Simulation summary

aqueous InCl2(H2O)-SbH2 + HBr reaction (In–Sb cleavage, InSb cluster model), 3 further explicit waters, etchant at 1 mol/L, its parts already together, a path on which the metal first binds the new group by LC-ωPBE-D3(BJ)/SMD//B3LYP-D4 (remark: this method missed its lab check; the metal has fewer neighbors than in many solids, so may react far more easily than its film; the metal may hold too few waters; ωB97M-V's barriers on metals are below measured ones) -> Gibbs energy barrier at 25 °C (largest rise from the reactants or any minimum reached first) 65.9 kJ/mol, log10 of the Eyring rate per bond in s⁻¹ (25 °C, 1 mol/L of preassociated etchant) 1.3
CH3C(O)NC* → CH3CO* + CN* on Cu(111) by RPBE//rev-vdW-DF2 (remark: not checked against measurements) -> reaction energy (each species adsorbed separately) 0.48 eV
β-Si3N4 (space group P63/m), P on Si's site next to interstitial H, net spin 0 μB at charge +2 and 1 μB at charge +1, in a metastable form at charge +1 by r²SCAN (remark: one charge is never the lowest (negative U); the pair isn't bound at some charges; such barriers missed their lab check, and real ones can be far lower) -> classical capture barrier from the configuration-coordinate curves (hole capture at charge +1) 0.37 eV
gas-phase dissociation RuMeF3 → RuF3 + CH3 by PBE0-D3(BJ)//ωB97X-D3(BJ) (remark: not checked against measurements; a ground state's spin is unsure) -> bond dissociation energy at 0 K 2.04 eV